vapor-phase elimination of atomic O from FeO₂ to give FeO by r2SCAN-D4//ωB97X-D3(BJ) (remark: not checked against measurements; a ground state's spin is unsure) -> BDE(0 K) 4.60 eV
gas-phase dissociation IrCp(py) → IrCp + pyridine, py: pyridine by B2GP-PLYP-D3(BJ)//ωB97X-D3(BJ) (remark: not checked against measurements) -> BDE(0 K) 3.90 eV
gas-phase dissociation In(allyl)Me2 → In(allyl)Me + CH3 by B2GP-PLYP-D3(BJ)//ωB97X-D3(BJ) (remark: not checked against measurements) -> BDE(0 K) 2.57 eV
gas-phase dissociation PMe2(NEt2) → PMe2 + NEt2 by B2GP-PLYP-D3(BJ)//ωB97X-D3(BJ) (remark: not checked against measurements) -> BDE(0 K) 2.89 eV
vapor-phase elimination of atomic O from RuO₄ to give RuO₃ by B2GP-PLYP-D3(BJ)//ωB97X-D3(BJ) (remark: not checked against measurements) -> BDE(0 K) 4.44 eV
dissociation of gaseous MoF₂(OH) into MoF₂ and OH by PBE0-D3(BJ)//ωB97X-D3(BJ) (remark: not checked against measurements) -> BDE(0 K) 4.34 eV
vapor-phase elimination of atomic H from TiH₂Cl to give TiHCl by B2GP-PLYP-D3(BJ)//ωB97X-D3(BJ) (remark: not checked against measurements) -> BDE(0 K) 2.44 eV
vapor-phase elimination of atomic I from SiHFBrI to give SiHFBr by CCSD(T)//ωB97X-D3(BJ) (remark: not checked against measurements) -> BDE(0 K) 3.18 eV